Simulation summary

Calculations on orthorhombic Al₂AsGa₂P₂Sb (space group Cmm2) with GFN1-xTB (tight binding) yield a volume per atom of 23 A^3/atom.
With DFT-r2SCAN, we obtain for Mg6TiO8 (space group Fm-3m) (+1.5% uniaxial strain along [001]) a volume per atom of 10 A^3/atom.
Calculations on orthorhombic Cu₂O₃S₃Si₂ (space group Pmm2) with r2SCAN+D3(BJ) yield a volume per atom of 16 A^3/atom.
With SevenNet-0 (machine-learned potential), we obtain for tetragonal IrLuSi₃ (space group I4mm) a volume per atom of 17 A^3/atom.